Simulation summary

[HISS] a-In-Ga-Zn-O (In:Ga:Zn = 3:1:2) containing an F_i defect, fluoride site at q = -1, bond lengths F–Zn 2.06 Å and F–In 2.11 Å, E_F at the CBM, referenced to ½F₂ (remark: a learned potential made the glass; not checked against measurements; one site in one model; includes a lasting rearrangement of the glass): formation energy (charge -1) = -3.45 eV
[HSE06 ΔSCF on r²SCAN+rVV10 geometries] amorphous HfO₂ with a surface OH density of 6.7 nm⁻², Cl atom (bonded to Ta, and to Hf of the surface) of intact adsorbed TaCl5, surface coverage 0.84 nm⁻² (remark: its lab check passed, but had no case like this; one small patch, and a learned potential made the glass; a bond of the surface opens): core-level Cl 2p3/2 binding energy (from the vacuum level of the adsorbate-free surface, calibrated to one measured line) = 203.38 eV
[r²SCAN on r²SCAN+rVV10 geometries] P2O5-SiO2 glass with an atomic ratio Si:P of 8:1 (model composition Si₃₂P₄O₇₄), reaction P=O + NH3 → P(NH2)-OH of one molecule with one P=O bond, at one 1.45 Å bond picked as typical, with the attacked P bonded to 4 O, and the double bond's O to 1 P (remark: barely checked against measurements; the glass is a bond-switching model; probably about 0.2 eV too low, to judge by coupled cluster on molecules): transition-state energy (relative to the free gas and the empty glass) = 1.64 eV, activation barrier (from the molecule's lowest state beside the bond) = 1.85 eV
[transition-state theory on ωB97M-V//r²SCAN+rVV10 with a CCSD(T) cluster correction] hydroxylated (101) surface of α-cristobalite SiO₂ with 4.9 single silanol groups nm⁻², etch step (*NH)3SiF + HF(g) + H2O(g) → (*NH)2SiF2 + *NH2 + H2O(g) (HF breaking the Si-N back bond, with H2O as the proton's relay; NH in place of three of the site's O neighbours), 1.63 nm² supercell (remark: r2SCAN+rVV10 missed its lab check on barriers; a lower path may exist): log10 of the rate constant of crossing the barrier in s⁻¹ (from the adsorbed state, 25 °C) = -12.4, log10 of the rate constant of crossing the barrier in s⁻¹ (from the adsorbed state, 250 °C) = -2.2, log10 of the rate constant of crossing the barrier in s⁻¹ (from the adsorbed state, 600 °C) = 3.1
[rev-vdW-DF2] SiCl₂I₂* → SiCl₂I* + I* on the Si/Ti-terminated C54-TiSi₂(131) surface (lattice parameters a < b < c) (remark: this method missed its lab check; it probably has a faster way to split): energy of the transition state relative to the gas-phase reactant = -2.65 eV
[r²SCAN ΔSCF on r²SCAN+rVV10 geometries] pristine TiN(100), surface Ti atom (bonded to 5 N, and to O of the adsorbate; level with the adsorbate-free surface's top heavy atom; one of 2 alike) beside reacted HCOOH (split into CHO2 (on Ti) and H (on N)), surface coverage 0.86 nm⁻² (remark: its lab check passed, but had no case like this; its calibration, in a metal, may not carry over; other products may be lower): core-level Ti 2p3/2 binding energy (from the Fermi level, calibrated to one measured line) = 454.98 eV
[LAK on r²SCAN geometries] InGaZnO₄ in the amorphous state, O atom (bonded to 1 In, 1 Ga and 2 Zn; 3.08 Å from the defect) at an O vacancy holding one H (charge +1; as H on metal; the missing O was bonded to 1 Ga and 2 Zn; nearest metals Ga at 1.7 Å, Zn at 2.2 Å, Zn at 2.3 Å, Ga at 3.2 Å and Ga at 3.4 Å) (remark: such values missed their lab check; a learned potential made the glass): quadrupole coupling C_Q of ¹⁷O = 3.63 MHz
[B2GP-PLYP-D3(BJ)//ωB97X-D3(BJ)] the gas-phase dissociative electron attachment e⁻ + RhF(NH2) → RhF⁻ + NH2 (remark: not checked against measurements; a ground state's spin is unsure): thermochemical threshold energy at 0 K = 1.50 eV
[ωB97M-V without VV10//ωB97X-D3(BJ)] gaseous Pd(PF3)3, name: tris(trifluorophosphine)palladium: dipole moment = 0.06 D
[HSE06 on r²SCAN+rVV10 geometries] a free-standing (100) film of 4 cation layers cut from polar orthorhombic (Pca21) ZrO2, polar axis c, in-plane lattice relaxed, with areas as cut, bare (remark: not checked against measurements; the k-mesh can miss a band edge): ionisation energy (face with the higher vacuum level) = 8.15 eV, ionisation energy (face with the lower vacuum level) = 7.73 eV, electron affinity (face with the higher vacuum level) = 3.70 eV, electron affinity (face with the lower vacuum level) = 3.28 eV, calculated band gap (counting any surface states) = 4.45 eV
[optB88-vdW//rev-vdW-DF2] the reaction RuO(dmpd)* → RuO* + dmpd* on Ru(10-15), dmpd: 2,4-dimethylpentadienyl (remark: the same calculation in rev-vdW-DF2 missed its lab check): activation barrier from the adsorbed reactant = 0.31 eV
[PBE0-D3(BJ)] gas-phase reaction SiH2Cl2 + NH3 → SiH2Cl(NH2) + HCl: reaction enthalpy at 298 K = 29.1 kJ/mol, reaction entropy at 298 K and 1 bar = 2 J/(mol K)
[DD-RSH-CAM] 4H-silicon carbide, beryllium at the carbon position (Be_C), Wyckoff 2a site, 4-fold coordinated by Si, mean neighbour distance 1.89 Å: emission width at 300 K (hole capture at charge -1) = 0.44 eV
[r2SCAN] O-vacancy defect near the interface of an amorphous SiO₂ film on amorphous InGaZnO₄, mixed Ga/In/Zn coordination (1/1/1), 2.2 Å inside a-InGaZnO₄ from interface 1 (remark: one site in one model; a lower structure may be missing; the same calculation in HSE06 missed its lab check): effective correlation energy U (charge +1) = -1.14 eV
[ωB97X-D3(BJ)] gaseous MoCl3(OtBu)⁻, quartet, anion of: (tert-butoxo)trichloromolybdenum: zero-point energy = 3.519 eV
[RPBE//r²SCAN+rVV10] bare tungsten(110), full inhibitor layer of 1,3-diisopropylimidazol-2-ylidene (bound by IiPr → C9H15N2* + ½ H2), grafting density 1.3 molecules/nm², 1.48 nm² simulation cell (remark: r2SCAN+rVV10 missed its lab check on layers' densities and losses): mean reaction energy per molecule = -0.71 eV, reaction energy of putting back the most weakly held molecule = -0.52 eV